Calculated properties

[the study of adsorption in HSE06+D4 (starting from r²SCAN's structures)] La2SbN (001) surface (P2_1/m), slab: large: CO adsorption energy (HSE06+D4) = -0.36 eV
[the study of adsorption in HSE06+D4 (starting from r²SCAN's structures)] Ti2Si2O7 (110) surface (C2/m): CO adsorption energy (HSE06+D4) = -0.61 eV
[the study of adsorption in HSE06+D4 (starting from r²SCAN+rVV10's structures)] AgZn2InTe4 (001) surface (I-42m): CO adsorption energy (HSE06+D4) = -0.21 eV
[the study of adsorption in HSE06+D4 (starting from r²SCAN+rVV10's structures)] BiSb3Se6 (10-2) surface (P2_1/m), slab: large: CO adsorption energy (HSE06+D4) = -0.02 eV
[the study of adsorption in HSE06+D4 (starting from r²SCAN+rVV10's structures)] KUBr6 (11-20) surface (R-3): CO adsorption energy (HSE06+D4) = -0.30 eV
[the study of adsorption in HSE06+D4 (starting from r²SCAN+rVV10's structures)] SnGeO3 (0001) surface (R-3): CO adsorption energy (HSE06+D4) = -0.13 eV
[the study of adsorption in HSE06+D4 (starting from r²SCAN+rVV10's structures)] Mg3CdTe4 (110) surface (P-43m), slab: large: CO adsorption energy (HSE06+D4) = -0.59 eV
[the study of adsorption in HSE06+D4 (starting from r²SCAN's structures)] CdZn2Te3 (010) surface (Cc): CO adsorption energy (HSE06+D4) = -0.32 eV
[the study of adsorption in HSE06+D4 (starting from r²SCAN+rVV10's structures)] CsNi(SCN)3 (010) surface (P2_1/c): CO adsorption energy (HSE06+D4) = -0.16 eV
[the study of adsorption in HSE06+D4 (starting from r²SCAN's structures)] LaZn2PN4 (001) surface (I-42m), slab: large: CO adsorption energy (HSE06+D4) = -1.53 eV
[the study of adsorption in HSE06+D4 (starting from r²SCAN+rVV10's structures)] Hg3BeTe4 (100) surface (P-43m): CO adsorption energy (HSE06+D4) = -0.17 eV
[the study of adsorption in HSE06+D4 (starting from r²SCAN's structures)] CsMo3Cl7 (10-10) surface (P-31c): CO adsorption energy (HSE06+D4) = -0.20 eV
[the study of adsorption in HSE06+D4 (starting from r²SCAN's structures)] chalcopyrite copper aluminium ditelluride (100) surface, slab: large: CO adsorption energy (HSE06+D4) = -0.64 eV
[the study of adsorption in HSE06+D4 (starting from r²SCAN's structures)] CaHfSi2O7 (001) surface (C2): CO adsorption energy (HSE06+D4) = -1.30 eV
[the study of adsorption in HSE06+D4 (starting from r²SCAN's structures)] InNbO3 (0001) surface (R-3): CO adsorption energy (HSE06+D4) = -0.10 eV
[the study of adsorption in HSE06+D4 (starting from r²SCAN's structures)] Sr2ScCrAsO3 (P4/nmm), (001) surface: CO adsorption energy (HSE06+D4) = -0.77 eV
[the study of adsorption in HSE06+D4 (starting from r²SCAN's structures)] Sc2InN (0001) surface (P6_3/mmc): CO adsorption energy (HSE06+D4) = -3.09 eV
[the study of adsorption in HSE06+D4 (starting from r²SCAN's structures)] TiNb4Mo3 (001) surface (Pmmm): CO adsorption energy (HSE06+D4) = -3.72 eV
[the study of adsorption in HSE06+D4 (starting from r²SCAN+rVV10's structures)] Zn4TeSe3 (Pmm2), (010) surface, slab: large: CO adsorption energy (HSE06+D4) = -0.54 eV
[the study of adsorption in HSE06+D4 (starting from r²SCAN's structures)] zinc-blende ZnSe (110) surface (F-43m): CO adsorption energy (HSE06+D4) = -0.38 eV
[the study of adsorption in HSE06+D4 (starting from r²SCAN's structures)] oxovanadium(V) phosphate (001) surface (P4/nmm): CO adsorption energy (HSE06+D4) = -0.30 eV
[the study of adsorption in HSE06+D4 (starting from r²SCAN's structures)] TiTaB3 (131) surface (Cmcm): CO adsorption energy (HSE06+D4) = -2.27 eV
[the study of adsorption in HSE06+D4 (starting from r²SCAN's structures)] PbCu2O2 (001) surface (C2/c): CO adsorption energy (HSE06+D4) = -0.49 eV
[the study of adsorption in HSE06+D4 (starting from r²SCAN's structures)] AgCd2InS4 (110) surface (Pmn2_1), slab: large: CO adsorption energy (HSE06+D4) = -0.37 eV
[the study of adsorption in HSE06+D4 (starting from r²SCAN+rVV10's structures)] tetradymite-type Sb2Te2Se (11-20) surface (R-3m), slab: large: CO adsorption energy (HSE06+D4) = -0.19 eV
[the study of adsorption in HSE06+D4 (starting from r²SCAN's structures)] Ta4Nb3Pt (P4/mmm), (110) surface: CO adsorption energy (HSE06+D4) = -3.46 eV
[the study of adsorption in HSE06+D4 (starting from r²SCAN+rVV10's structures)] BaZnVF7 (P21/c), (100) surface: CO adsorption energy (HSE06+D4) = -0.33 eV
[the study of adsorption in HSE06+D4 (starting from r²SCAN+rVV10's structures)] MgCdTe2 (112) surface (P-4m2): CO adsorption energy (HSE06+D4) = -0.51 eV
[the study of adsorption in HSE06+D4 (starting from r²SCAN's structures)] CdGaSbTe (11-20) surface (R3m): CO adsorption energy (HSE06+D4) = -0.38 eV
[the study of adsorption in HSE06+D4 (starting from r²SCAN's structures)] Gd4Al4O11 (010) surface (Pm): CO adsorption energy (HSE06+D4) = -1.95 eV
[the study of adsorption in HSE06+D4 (starting from r²SCAN+rVV10's structures)] paraelectric antimony sulphoiodide (101) surface: CO adsorption energy (HSE06+D4) = -0.21 eV
[the study of adsorption in HSE06+D4 (starting from r²SCAN+rVV10's structures)] AgSb2Te3Cl (210) surface (P2_1/m): CO adsorption energy (HSE06+D4) = -0.23 eV